First-principles data

Calculations on Cu on Sc's site in SrCuScS3 (space group Cmcm) with r2SCAN with HSE06 band edges (remark: further charges may be stable) yield a unpaired electrons (charge 0) of 2, a unpaired electrons (charge -1) of 1 and a unpaired electrons (charge -2) of 0.00.

With r2SCAN with HSE06 band edges, we obtain for a N atom occupying an O lattice site in Mg3ZnO4 (space group Cm) (site 2a at 0.3 0 0.3) a unpaired electrons (charge +2) of 1, a unpaired electrons (charge +1) of 2, a unpaired electrons (charge 0) of 1 and a unpaired electrons (charge -1) of 0.00.

Calculations on N on O's site in Mg5CdO6 (space group C2/m) (site 4i at 0.24 0 0.77) with r2SCAN with HSE06 band edges yield a unpaired electrons (charge +1) of 2, a unpaired electrons (charge 0) of 1 and a unpaired electrons (charge -1) of 0.00.

Calculations on Ni on Bi's site in BaBi2O4 (space group C2/m) (site 4i at 0.43 0 0.74) with r2SCAN+rVV10 with HSE06 band edges yield a unpaired electrons (charge +1) of 2, a unpaired electrons (charge 0) of 1 and a unpaired electrons (charge -1) of 2.

With r2SCAN with HSE06 band edges, we obtain for Si on V's site in BiZn2VO6 (space group P-1) (remark: further charges may be stable) a unpaired electrons (charge 0) of 1 and a unpaired electrons (charge -1) of 0.00.

With r2SCAN with HSE06 band edges, we obtain for a Li atom occupying a Mg lattice site in MgGa4O7 (space group C2/c) (remark: further charges may be stable) a unpaired electrons (charge 0) of 1 and a unpaired electrons (charge -1) of 0.00.

With r2SCAN with HSE06 band edges, we obtain for the B vacancy in BaBPO5 (space group P3221) a unpaired electrons (charge +1) of 2, a unpaired electrons (charge 0) of 1, a unpaired electrons (charge -2) of 1 and a unpaired electrons (charge -3) of 0.00.

With r2SCAN with HSE06 band edges, we obtain for a Nb atom occupying a Hf lattice site in K2HfH6 (space group P-62m) a unpaired electrons (charge +1) of 0.00, a unpaired electrons (charge 0) of 1 and a unpaired electrons (charge -1) of 0.00.